First-principles data

SCAN gives CrC₂ (space group No. 191) (remark: not the ground state) a net magnetic moment μ of 0.79 μB per atom.